Computed values

Q: What does PBE give for HfTaSi (Amm2)?
A: The ΔH$_{f}$ is -0.3 eV per atom.

Task: estimate the revPBE+D3(BJ) result for a nanosheet of BiSbSeTe$_{2}$ (R3m) (1 layer) (remark: doubtful: it includes the strain energy of another functional's geometry).
Answer: ΔH$_{f}$ -0.1 eV per atom

Task: estimate the PBE result for In$_{4}$AlGaP$_{4}$As$_{2}$ (Cm).
Answer: ΔH$_{f}$ -0.3 eV per atom

Q: What does MACE-MPA-0+D3(BJ) (machine-learned potential) give for ordered WSe$_{1.25}$Te$_{0.75}$ (P3m1)?
A: The ΔH$_{f}$ is -0.4 eV per atom.